First-principles data

Q: What does r²SCAN+U+rVV10 give for VB2O4 (P21/c)?
A: The formation energy per atom is -2.49 eV/atom.

Task: estimate the r²SCAN+rVV10 result for BiScS2 (C2/c).
Answer: formation energy per atom -1.44 eV/atom

Task: estimate the r2SCAN result for Li3YAs2 (P-3m1).
Answer: formation energy per atom -1.16 eV/atom

Task: estimate the r²SCAN+D4 result for SiSeS (P21/c).
Answer: formation energy per atom -0.63 eV/atom

Task: estimate the r²SCAN+rVV10 result for PbSbTe3 (R3m, no. 160).
Answer: formation energy per atom -0.18 eV/atom

Q: What does r2SCAN give for Y3Zr2N4 (C2/m)?
A: The formation energy per atom is -1.73 eV/atom.

Task: estimate the rev-vdW-DF2 result for BaNaBO3 (C2/m, no. 12).
Answer: formation energy per atom -2.67 eV/atom

Q: What does r2SCAN give for Sc4Zr3O12 (R3)?
A: The formation energy per atom is -3.79 eV/atom.

Q: What does r²SCAN+U give for Li4CoF7 (F-43m)?
A: The formation energy per atom is -2.81 eV/atom.

Task: estimate the r2SCAN result for Ta2ZrN (I4/mmm, no. 139).
Answer: formation energy per atom -0.96 eV/atom

Task: estimate the r²SCAN+U result for MnAgO2 (C2/m, no. 12).
Answer: formation energy per atom -1.40 eV/atom

Q: What does r2SCAN give for AuGa2 (Fm-3m)?
A: The formation energy per atom is -0.23 eV/atom.

Q: What does r²SCAN+rVV10 give for Bi4Mg5Ca (P-3m1, no. 164)?
A: The formation energy per atom is -0.50 eV/atom.

Q: What does r2SCAN give for PaN (Fm-3m, no. 225)?
A: The formation energy per atom is -1.78 eV/atom.

Task: estimate the r2SCAN result for rhombohedral perovskite AlBiO3.
Answer: formation energy per atom -2.26 eV/atom

Task: estimate the r2SCAN result for rocksalt TaC (Fm-3m, no. 225).
Answer: formation energy per atom -0.67 eV/atom
Experiment gives TaC (Fm-3m) a formation enthalpy of -144.8 kJ/mol (rock-salt, 298 K).

Task: estimate the r2SCAN result for Pr5Si4 (P41212) (no spin).
Answer: formation energy per atom -0.75 eV/atom

Task: estimate the r2SCAN result for In3Ti (I4/mmm, no. 139).
Answer: formation energy per atom -0.13 eV/atom

Q: What does r2SCAN give for perovskite CrMn2SbO6?
A: The formation energy per atom is -1.93 eV/atom.

Task: estimate the r2SCAN result for Dy2Rh3In (P-3m1).
Answer: formation energy per atom -0.87 eV/atom

Task: estimate the r2SCAN result for AgNiHf (I4mm, no. 107).
Answer: formation energy per atom -0.21 eV/atom

Q: What does r2SCAN give for Ta2Ge (I4/mcm) (no spin)?
A: The formation energy per atom is -0.33 eV/atom.

Q: What does r2SCAN give for double perovskite TiMgLa2O6?
A: The formation energy per atom is -3.58 eV/atom.

Task: estimate the r2SCAN result for V5C2 (C2/c, no. 15).
Answer: formation energy per atom -0.45 eV/atom